DFT results

Compound, Symmetry, Case, Functional, V/N [Å³/atom]
CdMgTe2, R3m, -1% uniaxial strain along [0001], BEEF-vdW, 35.9